1. indium gallium oxide (amorphous, 1 In per 1 Ga), O atom (neighbours Ga at 1.83 Å (which has 4 O), Ga at 1.92 Å (3 O), In at 2.14 Å (4 O); 2.86 Å from the defect) at an O vacancy (charge +1; the missing O was bonded to 3 Ga; nearest metals Ga at 1.9 Å, Ga at 2.2 Å, Ga at 2.2 Å, Ga at 3.3 Å and In at 3.3 Å): LAK on r2SCAN geometries (remark: a learned potential made the glass; it may ionize in a larger cell; this form is never the stable one in HSE06) s-orbital spin population in the atom's PAW sphere 0.009 electrons, p component of the local spin magnetization in the PAW sphere 0.038 electrons
2. the reaction Ni(CH3NC(CH3)NCH2)* → Ni* + CH3NC(CH3)NCH2* on Al/Ni-terminated NiAl(110): harmonic transition-state theory on r2SCAN+rVV10//rev-vdW-DF2 (remark: the same calculation in rev-vdW-DF2 missed its lab check on barriers) 200 °C forward rate constant, log10(k/s⁻¹) 6.9, 300 °C forward rate constant, log10(k/s⁻¹) 7.9, 400 °C forward rate constant, log10(k/s⁻¹) 8.6, log10 of the site-normalized backward rate constant in s⁻¹ at unit coverages, 300 °C 9.1
3. amorphous In-Ga oxide (In:Ga = 3:1), In atom (bonded to 6 O at 2.04 to 2.36 Å), defect-free, quenched sample 1: LAK on r2SCAN geometries (remark: such values missed their lab check, which had only other elements; a learned potential made the glass) ¹¹⁵In nuclear quadrupole coupling constant (C_Q) -317 MHz
4. Ru2Al3 in I4/mmm, W on Ru's site: LAK + defect scattering theory (remark: not checked against measurements) direction-averaged residual resistivity per atomic percent in the dilute limit 31.4 μΩ cm per at.%
5. amorphous phase of InGaZnO4 (270 K/ps quench), Zn atom (bonded to 3 O; to 4 O without the defect; 1.77 Å from the defect) at an O vacancy (charge 0; the missing O was bonded to 1 In and 2 Zn; nearest metals Zn at 1.4 Å, In at 1.7 Å, Zn at 1.8 Å, In at 3.2 Å and Zn at 3.5 Å): LAK on r2SCAN geometries (remark: such values missed their lab check; a learned potential made the glass; the structure isn't a minimum in HSE06) ⁶⁷Zn C_Q -31.5 MHz
6. amorphous phase of In-Ga-Zn-O with 3:2:1 cation stoichiometry, O atom (bonded to 2 In and 1 Ga; 3.44 Å from the defect) at interstitial H (charge -1; as H on metal; nearest metals Ga at 1.6 Å, In at 2.5 Å, In at 2.7 Å, Ga at 3.2 Å and Ga at 3.3 Å): r2SCAN (remark: not checked against measurements; a learned potential made the glass; usually not the lowest form at this charge; includes a lasting rearrangement of the glass; without the cell's charged background, about 0.2 eV higher per unit of positive charge; with the core hole its sign may differ) O 1s binding energy shift in the initial-state approximation, relative to the O mean in the pristine film 0.03 eV, initial-state ΔBE(O 1s) vs. the same atom without the defect 0.14 eV
7. zinc-blende SiGe, vanadium interstitial, alloy with ordered site occupancy, spin-only moment 3 μ_B at charge state +2, 4 μ_B at charge state +1: DD-r2SCAN mass-weighted lattice relaxation ΔQ between the +2 and +1 charge states 0.47 amu^½ Å, max. atomic displacement, +2/+1 0.01 angstrom
8. the reaction CH3Br* → CH3* + Br* on Si-terminated Mo3Si(110): harmonic transition-state theory on RPBE//rev-vdW-DF2 200 °C forward rate constant, log10(k/s⁻¹) 3.0, 300 °C forward rate constant, log10(k/s⁻¹) 4.8, 400 °C forward rate constant, log10(k/s⁻¹) 6.0, log10 of the site-normalized backward rate constant in s⁻¹ at unit coverages, 300 °C -6.4, log10 of the reactive sticking coefficient at 300 °C -10.8
9. c-Si, point defect Re_{Si}, lowest-energy structure taken separately for each charge: HSE06 defect relaxation volume in charge state -1 at EF = E_VBM 0.7 Å^3, relaxation volume of the defect with charge -1, electron chemical potential at the CBM 3.5 Å^3, linear strain dependence of the formation energy under in-plane biaxial tension on (001), defect charge -1, Fermi level pinned at the valence band edge -5 meV/%, linear coefficient of E_f(ε) for uniaxial stress in the [110] direction, ε > 0 in tension, charge state -1, εF at the VBM -2 meV/%
10. dissociation of adsorbed CHCO into adsorbed CHC and O on Pt(111): optB88-vdW//rev-vdW-DF2 (remark: the same calculation in rev-vdW-DF2 missed its lab check) barrier height from the adsorbed reactant to the transition state 2.91 eV
11. Y2Ru3Ge5 in Ibam, r2SCAN-optimized geometry with lattice parameters c < a < b: HSE06 + Boltzmann transport with a constant mean free path (remark: the same calculation in r2SCAN missed its lab check; this method found a gap on its coarse mesh, which may be false; the mean Hall coefficient's sign depends on the scattering that is assumed; so anisotropic that a polycrystal's value can lie far from the mean) 1/(e·abs(mean RH)) at 295 K 0.364 ×10²² cm⁻³, 295 K Hall mobility per nm of MFP 2.02 cm2/V·s
12. a-Al2O3/a-SiO2 stack, O atom (bonded to 1 Si at 1.60 Å and 1 Al at 1.76 Å with an angle of 143°; 1.4 Å into the amorphous SiO2 from the interface) in a stack: HSE06 ΔSCF (remark: atoms' shifts narrowly missed their lab check; one small model of the interface; includes this model's interface dipole) O 1s chemical shift from the average binding energy in the bulk-like region of the amorphous Al2O3 -0.62 eV
13. vacuum-separated HfO2 (001) slab containing 6 cation planes and constructed from the non-centrosymmetric orthorhombic structure (space group Pca2_1), polar axis c, with 1 × (O²⁻ added on the positive face and O²⁻ taken off on the negative face) per 26 Å² cell, faces named by its polarization as cut: r2SCAN+rVV10 (remark: not checked against measurements; the film left that phase as it relaxed, and what it became depends on the search) average metal–oxygen bond distance for O bonded to 2 cations at the negatively poled surface 2.03 angstrom, mean Bader charge on O atoms coordinated to 2 cations on the negatively poled surface -1.28 e, average metal–oxygen bond distance for O bonded to 3 cations at the negatively poled surface 2.04 angstrom, mean Bader charge on O atoms coordinated to 3 cations on the negatively poled surface -1.27 e, average metal–oxygen bond distance for O bonded to 4 cations at the negatively poled surface 2.23 angstrom, mean Bader charge on O atoms coordinated to 4 cations on the negatively poled surface -1.36 e
14. zinc-blende GaAs in F-43m, interstitial Pt: r2SCAN Q_Bader(Pt), q = +1 -0.59 e, Q_Bader(Pt), q = 0 -0.63 e
15. La5Cu4P4O4Cl2 in I4/mmm, r2SCAN structure: r2SCAN G/A (ballistic) across (001) 0.00198 ×10¹⁵ S/m², G/A (ballistic) across (100) 0.191 ×10¹⁵ S/m², G/A (ballistic) across (110) 0.166 ×10¹⁵ S/m², G/A (ballistic) across (101) 0.190 ×10¹⁵ S/m², G/A (ballistic) across (111) 0.165 ×10¹⁵ S/m²
16. gas-phase oxidative addition Pt(acac)2 + HCl → PtH(acac)2Cl, acac: acetylacetonate: transition-state theory with Eckart tunneling on r2SCAN-D4//ωB97X-D3(BJ) (remark: the same calculation in ωB97M-V missed its lab check on rates; a far lower saddle may exist; may be far slower at low pressure) log10 rate constant (cm3 molecule-1 s-1, 100 °C, high-P limit) -46.7, log10 rate constant (cm3 molecule-1 s-1, 200 °C, high-P limit) -39.5, log10 rate constant (cm3 molecule-1 s-1, 300 °C, high-P limit) -34.8, log10 rate constant (cm3 molecule-1 s-1, 400 °C, high-P limit) -31.5